DFT results

Cu4SbP10 (R3m); r2SCAN meta-GGA; ε2 at 0.5 eV excluding the intraband (Drude) term 11; ε2 at 0.75 eV excluding the intraband (Drude) term 10; ε2 at 1 eV excluding the intraband (Drude) term 7.7; ε2 at 1.25 eV excluding the intraband (Drude) term 11; ε2 at 1.5 eV excluding the intraband (Drude) term 9.8; ε2 at 2 eV excluding the intraband (Drude) term 12
Ta4CuGe (I422); r2SCAN meta-GGA; ε2 at 0.5 eV excluding the intraband (Drude) term 47; ε2 at 0.75 eV excluding the intraband (Drude) term 40; ε2 at 1 eV excluding the intraband (Drude) term 29; ε2 at 1.25 eV excluding the intraband (Drude) term 31; ε2 at 1.5 eV excluding the intraband (Drude) term 26; ε2 at 2 eV excluding the intraband (Drude) term 19
Ru2TiGe (P4/mmm); r2SCAN meta-GGA; ε2 at 3 eV excluding the intraband (Drude) term 26; ε2 at 5 eV excluding the intraband (Drude) term 14
Ca3IrIn3Sn2 (P-62m); r2SCAN meta-GGA; ε2 at 0.5 eV excluding the intraband (Drude) term 12; ε2 at 0.75 eV excluding the intraband (Drude) term 14; ε2 at 1 eV excluding the intraband (Drude) term 18; ε2 at 1.25 eV excluding the intraband (Drude) term 21; ε2 at 1.5 eV excluding the intraband (Drude) term 28; ε2 at 2 eV excluding the intraband (Drude) term 21